Simulation summary

Calculations on Cd4S2SeTe (space group P4mm) with LDA (remark: doubtful: it relaxed to a cell whose proportions differ from the given one's by over 8%) yield a heat of formation of -0.5 eV atom⁻¹.